Simulation summary

monoclinic zirconium oxide (space group P2_1/c, #14), Ga_Zr-Nb_Zr complex, charge +1, spin 1/2, about C1 symmetry, nucleus: Nb with 7 O at 1.93 to 2.31 Å, part of the defect, 4.1 Å from the atom with the most spin by r²SCAN on HSE06 geometries (remark: transition-metal guests' couplings missed their lab check; a lower, rearranged state exists; in a test radical the isotropic part was over 25% off the all-electron value) => A_iso(⁹³Nb) 0.64 MHz, anisotropic hyperfine constant b of ⁹³Nb (A∥ = a + 2b) 0.34 MHz
m-hafnium dioxide, Ca_Hf-Nb_Hf complex, charge -2, spin 1/2, about C1 symmetry, nucleus: Nb with 7 O at 1.95 to 2.27 Å, part of the defect and with the most spin by r²SCAN on HSE06 geometries (remark: transition-metal guests' couplings missed their lab check; much of the isotropic part may be the PAW potential's error; the PAW potential put a test molecule's isotropic part far off; the orbital term is left out, and may be large; in a test radical the isotropic part was over 25% off the all-electron value) => A_iso(⁹³Nb) -276 MHz